Computed values

V2Ir3Zn in P4/mmm (under an applied pressure of 4.5 GPa) was studied in DFT (PBEsol), where its density of states within about 0.2 eV of the Fermi level equals 0.876 states/eV per atom.

Within DFT (r2SCAN), SrSnV2O8 in P-3m1 (remark: doubtful: the cell's symmetry or starting geometry may have kept it from a lower structure) is found to have a lattice constant a of 5.570 Å.

A two-dimensional structure of ScSb3Se4Te2 (uniaxially strained in-plane by +3%, normal to a shortest lattice vector) was studied in DFT (PBEsol) (remark: doubtful), where its ionization energy equals 5.60 eV.

Within DFT (r2SCAN), Ba2MnN3 in P-1 (in the unit cell of Ca2MnN3) is found to have a density of states within about 0.4 eV of the Fermi level of 0.296 states/eV per atom.

Al5GaN5As in P1 ((001)-plane biaxial strain: +2.4%) was studied in OFR2, where its calculated smallest direct gap equals 0.888 eV.

Within OFR2, Ta8Sn in I4/mmm is found to have a density of states within about 0.2 eV of the Fermi level of 1.017 states/eV per atom.

Within hybrid DFT (HSE06), YFe2C2 in I4/mmm is found to have a formation energy of 0.28 eV per atom.

Zr2HfRh3 in Immm was studied in PET-OMat-S (machine-learned potential), where its volume equals 18.2 Å³ per atom.

TlPb2F5 in I4/mmm was studied in vdW-DF3-opt2, where its elastic constant C33 equals 34.33 GPa, its elastic constant C44 equals 7.00 GPa and its Poisson's ratio (Hill average) equals 0.307.

AuZnAs in F-43m was studied in r2SCAN+D4, where its calculated band gap equals 0.00 eV.

V8CrMo in C2/m was studied in DFT (PBEsol), where its volume equals 13.0 Å³ per atom.

Ga4P3N in Pm-3m was studied in DFT (PBEsol), where its bulk modulus equals 111 GPa.

Within hybrid DFT (HSE06), LaPtSi2 in Cmcm is found to have a calculated band gap of 0.00 eV.

BaSrIn2 in R3m was studied in WC, where its bulk modulus equals 22 GPa.

Within DFT (LDA), Na2FeC5N6H4O3 in Pnnm (-1% biaxial strain in the (001) plane) (remark: doubtful) is found to have a hole mass (harmonic mean over directions) of 5.303 m_e.

Within rigid-ion Morse (force field), Sn2SiGeO8 in Pmma is found to have a volume of 10.4 Å³ per atom.

Within PET-OMat-S (machine-learned potential), Ga2Al4N5As in P3m1 is found to have a bulk modulus of 142 GPa.

cobalt metagermanate (CoGeO3) in R32 (FM spin arrangement) was studied in hybrid DFT (HSE06), where its magnetic moment equals 0.60 μB per atom.

Ti3Al in P63/mmc (+1% biaxial strain in the (11-20) plane, other dimensions held) was studied in EAM (force field), where its energy relative to the unstrained cell equals 2.981 meV/atom and its mean in-plane stress, positive in tension equals 2.702 GPa.

Within rigid-ion Morse (force field), SrSi4O9 in P-6c2 is found to have a lowest optical phonon at the zone centre (negative if imaginary) of 77.09 cm⁻¹.

Within DFT (PBEsol), YGe2 in Cmcm is found to have a density of states within about 0.2 eV of the Fermi level of 0.417 states/eV per atom.

Within DFT (r2SCAN), Co2RuNiCu3 in Fmm2 (I4mm configuration, 0% heteroatomic pairs) is found to have a density of states within about 0.4 eV of the Fermi level of 0.754 states/eV per atom, a spin polarisation near the Fermi level of -23.87 % and a largest spin moment on one atom of 1.907 μB.

Within DFT (PBEsol), Ag5Al2 in I4/mmm is found to have a density of states within about 0.2 eV of the Fermi level of 0.231 states/eV per atom.

Within hybrid DFT (HSE06), SrCaSnPbTe4 in P2/m is found to have a lattice constant a of 7.961 Å, a lattice constant b of 4.593 Å, a lattice constant c of 8.002 Å, a density of 5.797 g/cm³, a mean distance to the nearest neighbour of 3.227 Å and a β of the conventional cell of 109.3 °.